Computed values

Task: estimate the HSE06 hybrid DFT result for the (100) surface of Au₃Ag₄Sn₂ in No. 12 (film thickness 8.9 Å).
Answer: work function φ 4.48 eV

Task: estimate the HSE06 hybrid DFT result for the (110) surface of NbNiAl2 in P4/mmm (4.0 Å film).
Answer: work function φ 4.42 eV

Q: What does SG4 give for a film, in (100) orientation, of ThPd₂Ge₂ (~8 Å thick, outermost Ge replaced by Sn)?
A: The work function φ is 4.10 eV.

Q: What does DFT-LDA give for the (111) surface of Y₃Al in No. 221 (film thickness 8.2 Å)?
A: The work function φ is 3.65 eV.